DFT results

- Al₂Co₂Ir₂MnHf in P4̄m2: RPA@PBEsol (remark: doubtful: it includes the strain energy of another functional's geometry) ΔHf -0.6 eV/atom